Calculated properties

CuPt-ordered InAlP2 (R3m), Pb substituting for In, 1 in 7
functional: PBEsol
remark: doubtful: it includes the strain energy of another functional's geometry
energy of substitution: 1.68 eV

gold tin germanide (Au6SnGe) (Pmm2), Sb(Sn), 1-in-4 replacement
functional: PBEsol
energy of substitution: 0.48 eV